{"compound": "Mg-Ti-Ni compound MgTi3Ni4", "space_group": "R-3m, no. 166", "method": "r2SCAN", "average imaginary part of the interband relative permittivity (800–2500 nm)": 33}
{"compound": "Zr5Zn4Si4 (zirconium zinc silicide)", "space_group": "I4/m, no. 87", "method": "r2SCAN", "average imaginary part of the interband relative permittivity (800–2500 nm)": 35}